Task: estimate the Boltzmann equation in the hybrid HSE06 result for CuAu-I Ga0.5Al0.5As (temperature: 100).
Answer: average lattice thermal conductivity at 100 K from the Boltzmann transport equation (HSE06) 190.34 W m⁻¹ K⁻¹, lattice thermal conductivity along the least conductive direction at 100 K (BTE, HSE06) 176.31 W m⁻¹ K⁻¹, anisotropy factor κ_lat(max)/κ_lat(min) at T = 100 K from the BTE with the HSE06 hybrid functional 1.12 and mode-averaged relative phonon linewidth ⟨Γ/ω⟩ (HSE06 + BTE, 100 K) 0.07 %